Simulation summary

According to r²SCAN, the Ba-Mg-Ag-Al compound BaMgAgAl (#160) has a N(E) within ~0.4 eV of E_F of 0.594 states/eV per atom.